DFT results

When the aqueous cleavage of the Si-Ge bond of SiH(GeH3)2-GeH3 (a cluster model of SiGe) by HF2⁻ (3 further explicit waters, etchant at 1 mol/L, associative path) is calculated with r²SCAN-D4/SMD//B3LYP-D4 (remark: this method missed its lab check; rough, as its top isn't a saddle; ωB97M-V's barriers for Ge and SiGe are far above those from measured etch rates), the ΔG‡ at 25 °C (maximum rise in G from the reactants or any prior minimum) is 92.7 kJ mol⁻¹ and the log10 of the Eyring rate constant per bond (s⁻¹) at 25 °C and 1 M etchant is -3.4.

When the aqueous cleavage of the Si-H bond of SiH(SiH3)2-H (a cluster model of silicon) by water (helped by ethylenediamine) (3 additional explicit water molecules, 1 M etchant, associative mechanism) is calculated with ωB97M-V/C-PCM//B3LYP-D4 (remark: this method missed its lab check), the ΔG‡ at 25 °C (maximum rise in G from the reactants or any prior minimum) is 83.8 kJ mol⁻¹ and the log10 of the Eyring rate constant per bond (s⁻¹) at 25 °C and 1 M etchant is -1.9.

When the reaction of the Cl⁻ anion with Zr(OH)3–OZr(OH)3 (model compound for ZrO2) that cleaves the Zr–O linkage in water (3 additional explicit water molecules, 1 M etchant, pathway in which the metal first binds the incoming group) is calculated with ωB97M-V/C-PCM//B3LYP-D4 (remark: this method missed its lab check; the metal has fewer neighbors than in many solids, so may react far more easily than its film; the metal may hold too few waters; ωB97M-V's barriers on metals are below measured ones; forms with a further bridge, which can be much lower, were left out), the ΔG‡ at 25 °C (maximum rise in G from the reactants or any prior minimum) is 61.1 kJ mol⁻¹ and the log10 of the Eyring rate constant per bond (s⁻¹) at 25 °C and 1 M etchant is 2.1.

We ran r²SCAN-D4/SMD//B3LYP-D4 on Si–H bond cleavage in the silicon cluster model Si(SiH3)(OH)2-H by OH⁻ in aqueous solution (3 additional explicit water molecules, 1 M etchant, associative mechanism) (remark: this method missed its lab check) and found that its ΔG‡ at 25 °C (maximum rise in G from the reactants or any prior minimum) is 44.5 kJ mol⁻¹ and its log10 of the Eyring rate constant per bond (s⁻¹) at 25 °C and 1 M etchant is 5.0.